Calculated properties

## the reaction Mo(HN(CH3)2)(N(CH3)2)3(NH2)* → Mo(N(CH3)2)3(NH2)* + HN(CH3)2* on Mo/N-terminated β-Mo2N(001)
RPBE//rev-vdW-DF2 results
remark: the barrier may be too low, as DFT didn't follow the whole path
activation barrier from the adsorbed reactant: 0.37 eV

## rhombohedral perovskite LaAlO3, Al vacancy, net spin 3 μB at charge +2 and 2 μB at charge +1
HISS results
remark: the same atoms are lower as another defect; the spin is unsure; such values missed their lab check
emission width at 0 K (electron capture at charge +2): 0.57 eV

## a-In-Ga-O (cation ratio In:Ga = 2:1), O atom (bonded to 3 In and 1 Ga at 1.89 to 2.40 Å), defect-free, quenched sample 8
r²SCAN with semicore states results
remark: such values missed their lab check; a learned potential made the glass
quadrupole coupling C_Q of ¹⁷O: 1.54 MHz

## hexagonal Re in P63/mmc, Na diffusion by exchange with a vacancy, on Re's site, paired with a vacancy of Re
optB86b-vdW on r²SCAN geometries results
remark: not checked against measurements
migration barrier (within the (001) plane): 1.62 eV
upper bound on the migration barrier (in all three dimensions): 1.81 eV
top of the highest hop in which the guest moves (above the lowest guest-vacancy pair): 0.34 eV
solute-vacancy binding energy (positive if they attract): 0.44 eV

## interstitial O near the interface of Al2O3 on Ge(001), 0.6 Å into the Ge from interface 2, the lower (001) face of Ge against Al2O3, bonded to 2 Ge at charge 0, bonded to 1 Al + 2 Ge at charge -2, Fermi level at the VBM of Ge, against O2 molecules
HISS results
remark: one site in one model; not checked against measurements
formation energy (charge -2): -0.43 eV

## hydroxylated (101) face of α-cristobalite SiO2 with 4.9 OH nm⁻² present as single silanols, band of the antisymmetric N-C stretch of CH3 bonded to N (the highest in wavenumber of 3 such; one mode per cell) at the reacting site after the step Hf-O-H* + SiH(NMe2)3 → Hf-O-SiH(NMe2)2* + HNMe2 (earlier: HfCl4 binds at O-H and loses Cl as HCl, then H2O replaces the grafted group's Cl with OH, releasing HCl (three times)), 1.6 nm² cell
rev-vdW-DF2 results
remark: the product may have lower forms
mean length of the stretching bonds: 1.455 Å

## Ge-Ge bond oxidation by aqueous H2O2 in wet etching of germanium (modeled as a GeH2(GeH3)-GeH3 cluster), 6 further explicit waters, etchant at 1 mol/L, one-step oxidation
ωB97M-V/SMD//B3LYP-D4 results
remark: this method missed its lab check; ωB97M-V's barriers for Ge and SiGe are far above those from measured etch rates
Gibbs energy barrier at 25 °C (largest rise from the reactants or any minimum reached first): 177.7 kJ/mol
log10 of the Eyring rate per bond in s⁻¹ (25 °C, 1 mol/L of etchant): -18.3
log10 of the second-order Eyring rate constant per bond in L mol⁻¹ s⁻¹ (25 °C, dilute limit): -18.3

## a-Ga-Zn-O (cation ratio Ga:Zn = 1:2), O atom (neighbours Zn at 1.87 Å (which has 4 O), Ga at 1.91 Å (3 O), Zn at 2.00 Å (4 O), Zn at 2.14 Å (5 O); 2.58 Å from the defect) at an O vacancy holding one H (charge -1; as H on metal; the missing O was bonded to 1 Ga and 3 Zn; nearest metals Zn at 1.7 Å, Ga at 1.9 Å, Zn at 1.9 Å, Zn at 2.0 Å and Zn at 3.5 Å)
r²SCAN ΔSCF results
remark: not checked against measurements; a learned potential made the glass; it may ionize in a larger cell; metals trap two of the electrons, and in HSE06 such forms are almost never as stable as charge +1; without the cell's charged background, about 0.2 eV higher per unit of positive charge
core-level O 1s binding-energy shift (relative to its element's mean in the defect-free film): -0.48 eV

## hydroxylated anatase TiO2(001) surface (4.7 terminal OH/nm²), surface Ti atom (bonded to 6 O; 1.5 Å below the adsorbate-free surface's top heavy atom) beside intact adsorbed ClF3, coverage 0.78 per nm²
HSE06 ΔSCF on r²SCAN+rVV10 geometries results
remark: its lab check passed, but had no case like this; the real surface's full reconstruction is left out; partly dissociated, with a bond stretched by over 18%; its calibration, in a metal, may not carry over; less sure for a transition metal in a compound
core-level Ti 2p3/2 binding energy (from the vacuum level of the adsorbate-free surface, calibrated to one measured line): 463.73 eV

## tetragonal InAlP2 in P-4m2, Er substituting for In, with the pure elements as reservoirs
DFT-HSE06 results
remark: the guest's 4f shell is frozen; not checked against measurements
formation energy with Fermi level in mid gap: -1.15 eV
most stable charge with Fermi level in mid gap: 0.00 e
formation energy with Fermi level at valence band top (charge 0): -1.15 eV

## the reaction IrO* → Ir* + O* on Ir(100)
optB88-vdW//rev-vdW-DF2 results
remark: this method puts whole depositions too far uphill
reaction energy (each species adsorbed separately): 0.85 eV

## first transition state in the aqueous cleavage of the Si-O bond of Si(OH)3-OGa(OH)2(H2O) (a cluster model of a silicate of Ga) by F⁻, 3 further explicit waters, etchant at 1 mol/L, associative path; at this point: Si-F forms
ωB97M-V/SMD//B3LYP-D4 results
Si-F Wiberg bond order (forming bond): 0.22

## hexagonal La2O3 in P-3m1, vanadium (V, which isn't a vacancy) on La's site, charge +1, spin 1/2, about Cs symmetry, nucleus: V with 4 O at 1.77 to 1.86 Å, part of the defect and with the most spin
DFT-HSE06 results
remark: not checked against measurements
quadrupole coupling eQVzz/h of ⁵¹V: 7.65 MHz
field-gradient asymmetry η: 0.36

## Si(111), with one F on each top Si atom, etch step (*Si)2SiF2 + Br2(g) → (*Si)SiBrF2 + *SiBr (Br2 breaking the Si-Si back bond; once the site has reacted with 1 F2), 1.15 nm² cell
RPBE//r²SCAN+rVV10 results
remark: r2SCAN+rVV10 missed its lab check on barriers; a lower path may exist; an adsorbed atom starts beneath the surface
activation barrier (from the adsorbed state): 0.93 eV
transition-state energy (relative to the separated reactants): 1.13 eV
overall barrier (largest rise from any state to a later one): 1.13 eV

## amorphous In-Ga-Zn-O (In:Ga:Zn = 1:2:1), Ga atom (bonded to 4 O at 1.82 to 1.91 Å), defect-free, quenched sample 8
r²SCAN with semicore states results
remark: such values missed their lab check; a learned potential made the glass; the sign means little, as η is near 1
quadrupole coupling C_Q of ⁷¹Ga: -10.8 MHz

## 4H-SiC, Sc substituting for Si next to a native C interstitial, 4H polytype, charge -2, spin 1/2, on the quasi-cubic site of Si, about Cs symmetry, nucleus: Si with 5 C at 1.86 to 1.94 Å, 1.86 Å from the atom with the most spin
r²SCAN on HSE06 geometries results
net spin on the atom (in its Voronoi cell): 0.011 electrons

## Au_1 on Rh(110)
DFT-PBEsol results
remark: the same calculation in r2SCAN+rVV10 missed its lab check on metal adatoms
adsorption energy from the free atom (negative if bound): -4.079 eV

## AlN:In,La (8.33 and 8.33 cat%, respectively), layered hexagonal structure with the layers fixed flat, stress-free, one quasi-random Al40In4La4N48 cell
DFT-PBEsol results
remark: not checked against measurements
energy relative to the wurtzite phase: 266.4 meV per formula unit

## pristine Ru(0001), Zn atom (bonded to 2 C, and to 2 Ru of the surface) of intact adsorbed ZnMe2, coverage 0.99 per nm²
r²SCAN ΔSCF on r²SCAN+rVV10 geometries results
remark: its lab check passed, but had no case like this; its calibration, in a metal, may not carry over; at best metastable, as a reacted form is lower
core-level Zn 2p3/2 binding energy (from the Fermi level, calibrated to one measured line): 1021.40 eV

## an extra N atom in amorphous Ti35Si22N43, mean over cells
DFT-r2SCAN results
remark: not checked against measurements; exchange with the host's own atoms wasn't searched, and may be easier; a learned potential made the glass
zero-point correction to the activation energy of permeation (from N2 gas): 0.00 eV

## hydroxylated monoclinic ZrO2(-111), with 4.5 bridging OH per nm², N atom (bonded to 2 C, and to Zr of the surface) of intact adsorbed imidazole, coverage 0.75 per nm²
PBEsol ΔSCF on r²SCAN+rVV10 geometries results
remark: its lab check passed, but had no case like this
core-level N 1s binding energy (from the vacuum level of the adsorbate-free surface, calibrated to one measured line): 404.42 eV

## MoSi2(110) surface step CH3CH2CH2(a) → CH3CHCH2(a) + H(a) (tetragonal phase, Mo/Si-terminated)
RPBE//rev-vdW-DF2 results
activation barrier from the adsorbed reactant: 1.10 eV

## cubic CdTe, interstitial H atom, net spin 1 μB at charge 0 and 0 μB at charge -1
DD-r²SCAN results
remark: one charge is never the lowest (negative U); one vibration describes it poorly; such values missed their lab check
Huang Rhys factor (charge 0, from the geometry of charge -1): 56
effective phonon energy (charge 0, along the 0/-1 configuration coordinate): 12 meV
effective phonon energy (charge -1, along the 0/-1 configuration coordinate): 15 meV
emission width at 0 K (hole capture at charge -1): 0.09 eV

## H loss from cyclo[CH2CH2CH2CHCH]* to the surface, giving cyclo[CH2CH2CHCHCH]* + H*, on Pt(111)
harmonic transition-state theory on optB88-vdW//rev-vdW-DF2 results
remark: the same calculation in rev-vdW-DF2 missed its lab check on barriers
log10 of the forward rate constant in s⁻¹ (200 °C): 5.3
log10 of the forward rate constant in s⁻¹ (300 °C): 6.7
log10 of the forward rate constant in s⁻¹ (400 °C): 7.7
log10 of the backward rate constant in s⁻¹ (300 °C, per site at unit coverages): 5.1
log10 of the reaction probability per collision from the gas (300 °C): 0.0

## O interstitial near the Al2SiO5/GaN(0001) interface, 0.0 Å into the amorphous Al2SiO5 from interface 2, the N face, (000-1), of GaN against Al2SiO5, bonded to 1 Al + 3 Ga at charge +2, bonded to 1 Ga + 2 Si at charge -2
TASK results
remark: one site in one model; one charge is only metastable; its depth differs with its charge; the same calculation in HSE06 missed its lab check
transition level above valence band of GaN (+1/0): -0.32 eV

## pristine Ag(111), ordered monolayer of the phosphonic acid C12H11O3P (R-PO(OH)2 → RPO3H* + ½ H2, R = biphenyl-4-yl)
optB88-vdW on rev-vdW-DF2 geometries results
remark: this kind of calculation missed its lab check
packing density with the lowest energy per molecule (out of 3.47, 3.97 and 4.63): 4.63 molecules/nm²

## α-Al2O3, Ge substituting for Al next to La substituting for Al, in its lowest form at each charge
DFT-HSE06 results
remark: the supercell may bias an open shell's anisotropy; not checked against measurements
change in formation energy at a hydrostatic volume change of -1.5% (charge +2, Fermi level at the valence band top): 490 meV
change in formation energy at a hydrostatic volume change of +1.5% (charge +2, Fermi level at the valence band top): -480 meV
change in formation energy at -2% biaxial strain in the (001) plane (charge +2, Fermi level at the valence band top): 1367 meV
change in formation energy at +2% biaxial strain in the (001) plane (charge +2, Fermi level at the valence band top): -860 meV
change in formation energy at -1% strain under uniaxial stress along [100] in the most favourable orientation (charge +2, Fermi level at the valence band top): 213 meV
change in formation energy at +1% strain under uniaxial stress along [100] in the most favourable orientation (charge +2, Fermi level at the valence band top): -187 meV

## Si-Si cleavage reaction between F⁻(aq) and the Si(SiH3)F2-SiH3 cluster model of silicon, 4 further explicit waters, etchant at 1 mol/L, associative path
r²SCAN-D4/SMD//B3LYP-D4 results
remark: this method missed its lab check
Gibbs energy of the reactant complex relative to the separated reactants (25 °C): 24.5 kJ/mol
Gibbs energy of the first intermediate relative to the separated reactants (adduct, 25 °C): -12.7 kJ/mol
Gibbs energy of the second intermediate relative to the separated reactants (with the bond broken and a new group on the center, 25 °C): 46.8 kJ/mol
Gibbs energy of the third transition state relative to the separated reactants (Si-O forms and 2 H transfers, 25 °C): 36.0 kJ/mol
Gibbs energy of the product complex relative to the separated reactants (25 °C): -127.8 kJ/mol

## a-In-Zn-O (cation ratio In:Zn = 1:1), O atom (bonded to 1 In and 3 Zn; 3.20 Å from the defect) at an O vacancy holding one H (charge -1; as H on metal; the missing O was bonded to 1 In and 2 Zn; nearest metals Zn at 1.7 Å, Zn at 1.9 Å, In at 2.1 Å, Zn at 3.3 Å and Zn at 3.5 Å)
DFT-r2SCAN results
remark: such values missed their lab check; a learned potential made the glass; it may ionize in a larger cell; metals trap two of the electrons, and in HSE06 such forms are almost never as stable as charge +1; the sign means little, as η is near 1
quadrupole coupling C_Q of ¹⁷O: 2.00 MHz
field-gradient asymmetry η: 0.95

## a-Ga-Zn-O (cation ratio Ga:Zn = 1:1), O atom (bonded to 2 Ga and 1 Zn; to 2 Ga and 2 Zn without the defect; 3.00 Å from the defect) at interstitial H (charge +1; as a hydroxyl; nearest metals Ga at 2.4 Å, Zn at 2.6 Å, Zn at 2.9 Å, Ga at 3.2 Å and Zn at 3.2 Å)
DFT-r2SCAN results
remark: not checked against measurements; a learned potential made the glass; includes a lasting rearrangement of the glass; without the cell's charged background, about 0.2 eV higher per unit of positive charge; with the core hole its sign may differ
initial-state O 1s binding-energy shift (relative to its element's mean in the defect-free film): 0.22 eV
initial-state O 1s binding-energy shift (relative to the same atom without the defect): -0.57 eV

## intermediate of the gas-phase reaction Hf(MeCp)2(CH3)2 + HOSiH2OSiH2OH → Hf(OSiH2OSiH2OH)(MeCp)2(CH3) + CH4, singlet, whose only reacting bonds are the old H-O and the new H-C; path: direct proton transfer from the second OH; second reactant: a molecular model of a pair of neighbouring silanols; surface modeled: silica
PBE0-D3(BJ)//ωB97X-D3(BJ) results
remark: not checked against measurements
enthalpy at 298 K relative to the separated reactants: -206.1 kJ/mol

## SiH3N(CH3)2* → SiH2N(CH3)2* + H* over Ni/Si-terminated NiSi(111) carrying 1.9 dmap/nm², 1.54 nm² cell, dmap: 1-dimethylamino-2-propoxide
rev-vdW-DF2 results
remark: the layer has a lower arrangement that the search missed
Si-H distance in the transition state (breaking bond): 1.85 Å
magnitude of the transition state's imaginary frequency (rigid slab): 205 cm-1
net Bader charge on the adsorbate in the transition state: -0.25 e
zero-point correction to the forward barrier: -0.05 eV